First-principles data

RbSnCl2I in P-1 | r²SCAN | volume per atom: 37.0 Å^3/atom
Al₃La₉N₂ in P3̄m1, #164 | rev-vdW-DF2 | D(E) averaged from about 0.4 eV below to about 0.4 eV above EF: 0.833 states/eV per atom
As₂Pd₈Pt (110) surface in C2/m, #12, d_slab = 11.5 Å | HSE | D(E) averaged from about 0.2 eV below to about 0.2 eV above EF: 0.427 states/eV per atom
CuNi₄Ti in F4̄3m, #216 | vdW-DF3-opt1 | D(E) averaged from about 0.4 eV below to about 0.4 eV above EF: 0.726 states/eV per atom
BiNSr₃ (112̄0) surface in P6₃/mmc, #194, d_slab = 10.9 Å | HISS+SOC | E_vac − E_VBM: 2.57 eV
CrMo₄Ta₃ in P4/mmm, #123 | HSEsol | calculated band gap: 0.00 eV
Li10N3Br in P-6m2, neutral Li vacancy (12-fold site), 28-atom cell, from the pure elements | r²SCAN | E_f: 2.74 eV
Mn2Co4Au2N in I4/mmm | SevenNet-l3i5 (machine-learned potential) | volume per atom: 12.5 Å^3/atom
AuPd₇ in Fm3̄m, #225 | EAM (force field) | Voigt–Reuss–Hill shear modulus: 44.47 GPa | Young's modulus E in the Hill approximation: 123.6 GPa | stiffness matrix element C11: 220.9 GPa | stiffness matrix element C12: 170.2 GPa | stiffness matrix element C44: 64.82 GPa | Hill-averaged Poisson ratio: 0.390
CuIn₂Ni₂ in P3̄m1, #164 | GGA-PBEsol | lowest optical phonon frequency at Γ (imaginary shown as negative): 106.5 cm-1
SSe₄Sn₅ (100) surface in I4/mmm, #139, d_slab = 6.3 Å | r²SCAN (remark: doubtful) | WF: 4.20 eV
In₂NiTe₄ in I4̄, #82, Te-site Sb (Sb_Te), 1 out of 20 | r²SCAN | cell length a: 6.035 angstrom | c: 12.27 angstrom | relative variation of the volume per atom: -0.581 %
plutonium triiodide (PuI₃) in Cmcm, #63 | optPBE-vdW (remark: doubtful) | D(E) averaged from about 0.2 eV below to about 0.2 eV above EF: 1.742 states/eV per atom | near-EF spin polarization: 100 %
Ag₅MgY₂ in I4/mmm, #139, Y-site Zr (Zr_Y), 1 out of 8 | GGA-PBEsol | cell length a: 4.887 angstrom | c: 13.32 angstrom | average bond length at the dopant site (14 nearest neighbors): 3.169 angstrom | relative variation of the volume per atom: -1.180 %
ruthenium monoboride (RuB) in P6̄m2, #187, (112̄0) surface plane, d_slab = 9.9 Å | HSE | calculated band gap: 0.00 eV
BeCs₄P₂ (112̄0) surface in R3̄m, #166, d_slab = 12.0 Å | r²SCAN | CBM depth below vacuum: 1.23 eV